Task: estimate the r2SCAN result for the (111) facet of Mg₂Al₄Si₅O₁₈ [Cccm, no. 66] (outermost layer half a plane of O, subsurface O, from the bulk band edges).
Answer: CBM depth below vacuum 2.6 eV

Q: What does r2SCAN give for the (100) facet of ordered Hf₀.₈Zr₀.₂N [I4/m, no. 87] (outermost layer HfN, subsurface HfN and ZrN)?
A: The tensile surface stress τ averaged over in-plane directions is 2.6 N/m.

Task: estimate the r2SCAN result for the (100) surface of YbNi4Cd [F-43m] (ending in half a plane of Yb over 2 Ni).
Answer: vacuum work function 3.1 eV

Q: What does HSE06 give for the (001) facet of Cu₉O₂(PO₄)₄(OH)₂ [P1̄, no. 2] (outermost layer O (out of CuO), subsurface CuO, P (out of OP), half a plane of O, half a plane of O, O (out of OP), H, Cu, Cu (out of CuO) and O, from the bulk band edges)?
A: The CBM depth below vacuum is 4.4 eV.

Q: What does r2SCAN with HSE06 band edges give for Zr on In's site in In2SnO5 [Cmcm] (in the growth that favours it most)?
A: The defect formation energy E^f for a mid-gap Fermi level is -1.50 eV.

Task: estimate the HSE06 result for the (101) facet of Au₂O₃ (gold(III) oxide) [Fdd2, no. 43] (outermost layer AuO, subsurface O, from the bulk band edges).
Answer: CBM depth below vacuum 4.6 eV

Q: What does DD-RSH-CAM give for interstitial H in CsSm(CO3)2 [C2/c] (remark: 4f levels left out)?
A: The transition level ε(+/-) measured from the VBM is 5.73 eV and the transition level ε(+/-) measured down from the CBM is 3.07 eV.

Task: estimate the r2SCAN+rVV10 with HSE06 band edges result for C on As's site in Rb2Mg5As4 [Cmcm] (site 8g at 0.16 0.75 0.25, in the growth that favours it most) (remark: further charges may be stable).
Answer: defect formation energy E^f for a mid-gap Fermi level 2.29 eV

Task: estimate the HSE06 result for the (010) facet of LuAP (LuAP) (outermost layer half a plane of LuO, subsurface O, from the bulk band edges).
Answer: valence band maximum below the vacuum level 6.5 eV

Q: What does r2SCAN+rVV10 give for CaS₂O₆ [R3, no. 146]?
A: The energy above the convex hull is 121 meV/atom, the atomisation energy per atom is 4.71 eV per atom and the mass density is 2.23 g/cm3.

Q: What does r2SCAN give for a self-trapped hole in BaSi6ON8 [Imm2]?
A: The self-trapping energy E_ST is 0.46 eV, the energy level above the valence band maximum is 1.42 eV, the distortion energy E_dist is 0.96 eV and the hopping energy barrier E_hop is 0.25 eV.

Task: estimate the r2SCAN+rVV10 with HSE06 band edges result for an indium substitutional on antimony (In_Sb) in antimonselite (antimony selenide) (site 4c at 0.36 0.25 0.96) (remark: further charges may be stable).
Answer: luminescence band width at room temperature for capture of a hole by the defect with charge -2 0.30 eV

Q: What does r2SCAN give for the neutral oxygen vacancy (V_O) in monoclinic LiErO₂ (site 4e at 0.49 0.17 0.16, O-rich)?
A: The unrelaxed formation energy E_f is 7.14 eV and the ΔM_tot (excluding 4f moments) is 0.0 μ_B.

Q: What does DD-RSH-CAM give for the tellurium vacancy (V_Te) in Ca₅MgTe₆ [C2/m, no. 12] (site 4i at 0.26 0 0.74) (remark: further charges may be stable)?
A: The transition level ε(2+/+) measured from the VBM is 1.56 eV, the transition level ε(2+/+) measured down from the CBM is 1.21 eV, the transition level ε(+/0) measured from the VBM is 1.88 eV and the transition level ε(+/0) measured down from the CBM is 0.90 eV.

Task: estimate the r2SCAN result for tetragonal yttrium oxyfluoride.
Answer: distance between the nearest yttrium and oxygen atoms 2.24 Å and distance between the nearest yttrium and fluorine atoms 2.48 Å

Task: estimate the r2SCAN result for the (101) surface of Ba3Lu2O6 [I4/mmm] (ending in LuO over O, from the bulk band edges).
Answer: valence band maximum below the vacuum level 4.1 eV